Calculated properties

La3WO7 (P21/m, no. 11) by r2SCAN+U => net spin moment 0.00 μB per atom
Ag2CdCl4 (I-42m, no. 121) by HSE06 => theoretical energy gap 3.23 eV